DFT results

HoFe2B2 [#139] / optB86b-vdW+U / net spin moment 1.1 μ_B/atom
La4N2SSe2 [#12], (0 1 0) surface plane, 6.0 Å thick film / r2SCAN / E_surf 1.1 J/m2
YCu2Zn3 [P6/mmm], Cd substituting for Cu, 1 in 12 / HSE12s / density of states within about 0.4 eV of the Fermi energy 0.392 states/eV per atom
TaNi2AlGe2 [#107] / LDA (remark: doubtful: it includes the strain energy of another functional's geometry) / mixing energy relative to TaNi2Al3 and TaNi2Ge3 in the P4/mmm structure -22.81 meV/atom